| crystal | system | method | remark | stable charge with the Fermi level at the VBM of amorphous In3GaZn2O8 [e] | stable charge with the Fermi level at the CBM of amorphous In3GaZn2O8 [e] |
|---|---|---|---|---|---|
| Ga on Hf's site near the interface of amorphous HfO2 on amorphous In3GaZn2O8 | 1.9 Å into the amorphous HfO2 from interface 1, at a site bonded to 8 O | HISS | one site in one model; shallow levels aren't counted; includes a wider rearrangement of the stack | 1 | -1 |
| interstitial O near the a-Al2O3/a-In3GaZn2O8 interface | at a depth of 5.6 Å in amorphous Al2O3 from interface 1, bonded to 1 Al + 1 O for q = 0 and to 3 Al for q = -2 | TASK | one site in one model; shallow levels aren't counted; the defect moves or rebonds away from this site; its depth differs with its charge | 0.00 | -2 |